Task: estimate the AM05 result for RuMo2NbN4 (P3m1, trigonal).
Answer: near-Fermi-level density of states (DOS, window half-width ≈ 0.2 eV) 0.524 states/eV per atom

Q: What does HSE06+D3 give for ScHBrI (P63mc, hexagonal) (on the lattice of YHBrI)?
A: The mean NN distance is 2.582 Å and the mean distance d_avg of the 3 nearest atoms from the Sc site is 2.251 Å.

Task: estimate the rVV10 result for Cd2LaCaSi2 (Imm2, orthorhombic).
Answer: near-Fermi-level density of states (DOS, window half-width ≈ 0.4 eV) 0.510 states/eV per atom

Task: estimate the rev-vdW-DF2 result for Al2Ga2BAs5 (R3m, rhombohedral).
Answer: computed Eg (direct) 0.163 eV

Task: estimate the DFT-PBEsol result for ZnTaTiC (R3m, rhombohedral).
Answer: ΘD (elastic) 426.3 K

Task: estimate the DFT-r2SCAN result for cesium magnesium triiodide (P63/mmc, hexagonal).
Answer: mass per unit volume 4.256 g cm⁻³, mean NN distance 3.170 Å, lattice constant a 8.298 Å, unit cell dimension c 7.039 Å and mean distance d_avg of the 2 nearest atoms from the I site 2.925 Å

Task: estimate the DFT-r2SCAN result for Ir2Zr2La (I4/mmm, tetragonal) (at 3 GPa).
Answer: near-Fermi-level density of states (DOS, window half-width ≈ 0.2 eV) 0.688 states/eV per atom

Task: estimate the DFT-HSE06 result for AlCuNb2 (I4/mmm, tetragonal) (remark: doubtful: it includes the strain energy of another functional's geometry).
Answer: ΔEf -0.18 eV per atom

Task: estimate the HSE06+BSE result for GaScN2 (Pmn21, orthorhombic).
Answer: n_BSE(589 nm) 2.610

Task: estimate the HSEsol result for B20 NiSi (P213) (-3% biaxial strain in the (001) plane).
Answer: near-Fermi-level density of states (DOS, window half-width ≈ 0.2 eV) 0.160 states/eV per atom, strain-induced change in total energy 7.419 meV atom⁻¹ and average in-plane stress (σxx + σyy)/2 (tensile > 0) -4.848 GPa

Task: estimate the DFT-r2SCAN result for cotunnite-type plumbous bromide (Pnma, orthorhombic) (at 4 GPa) (remark: without LO-TO splitting).
Answer: top zone-centre optical mode 158 cm-1

Q: What does SevenNet-0 (machine-learned potential) give for AlLa7 (Fm-3m, cubic)?
A: The V/N is 33.8 Å3/atom.